DFT (r2SCAN) run on Li6YLuBi4 (C2/m) finished: lowest q = 0 optical phonon frequency ν_opt (minus sign if imaginary) = 45.22 cm⁻¹
r2SCAN+rVV10 run on orthorhombic Ni₂Te (Cmcm, no. 63), biaxially strained by +0.5% in the (010) plane finished: lowest q = 0 optical phonon frequency ν_opt (minus sign if imaginary) = 79.86 cm⁻¹
DFT (r2SCAN) run on hexagonal NaLuO₂ (P6₃/mmc, no. 194), under 4 GPa pressure finished: lowest q = 0 optical phonon frequency ν_opt (minus sign if imaginary) = 39.43 cm⁻¹, mean clamped-ion dielectric constant = 3.445, orientationally averaged refractive index in the long-wavelength limit = 1.856, birefringence (ne − no) = -0.234
DFT (LDA) run on Ag2HgSnS2Se2 (Fmm2) finished: lowest q = 0 optical phonon frequency ν_opt (minus sign if imaginary) = 19.04 cm⁻¹
hybrid DFT (HSE06) run on trigonal Nb₂W₃Ta₄ (P3̄m1, no. 164) finished: lowest q = 0 optical phonon frequency ν_opt (minus sign if imaginary) = 93.91 cm⁻¹
MACE-MPA-0 (machine-learned potential) run on CdS (R3m) finished: lowest q = 0 optical phonon frequency ν_opt (minus sign if imaginary) = 27.33 cm⁻¹
GFN1-xTB (tight binding) run on trigonal Sn₇Ge₄Si (P3m1, no. 156) finished: lowest q = 0 optical phonon frequency ν_opt (minus sign if imaginary) = 19.16 cm⁻¹
hybrid DFT (HSE06) run on trigonal ordered In₀.₇₅Al₀.₂₅P₀.₅As₀.₅ (P3m1, no. 156) finished: lowest q = 0 optical phonon frequency ν_opt (minus sign if imaginary) = 40.52 cm⁻¹
DFT-PBEsol run on orthorhombic TaPt₂ (Immm, no. 71) finished: lowest q = 0 optical phonon frequency ν_opt (minus sign if imaginary) = 109.6 cm⁻¹
r2SCAN+D4 run on tetragonal Ba₄BiTe₂Br (I4/mmm, no. 139) finished: lowest q = 0 optical phonon frequency ν_opt (minus sign if imaginary) = 40.61 cm⁻¹
PET-OMat-S (machine-learned potential) run on cubic PdSi₂ (Fm3̄m, no. 225) finished: lowest q = 0 optical phonon frequency ν_opt (minus sign if imaginary) = 235.8 cm⁻¹
rVV10 run on Pt3TeS5 (Cm) finished: lowest q = 0 optical phonon frequency ν_opt (minus sign if imaginary) = 55.97 cm⁻¹